Q: What does r²SCAN give for La2CN3Cl (Cmmm, no. 65) (at T = 300 K)?
A: The frequency at which the normalised accumulated lattice thermal conductivity for 100 nm crystallites reaches 50% is 77 1/cm and the frequency at which the normalised accumulated lattice thermal conductivity for 100 nm crystallites reaches 90% is 247 1/cm.

Task: estimate the r²SCAN result for ordered Sn0.25Ge0.25Si0.5 (I-42d, no. 122) (at T = 600 K).
Answer: frequency at which the normalised accumulated lattice thermal conductivity for 100 nm crystallites reaches 50% 78 1/cm and frequency at which the normalised accumulated lattice thermal conductivity for 100 nm crystallites reaches 90% 137 1/cm